## BaMg2Au2Ga2 (R-3m)
DFT-r2SCAN results
EFG Vzz (Au): 17.4 ×10²¹ V/m²
η of the EFG at Au: 0.00
abs(CQ) for Au: 230 MHz
maximum gold nuclear quadrupole resonance (NQR) frequency: 115 MHz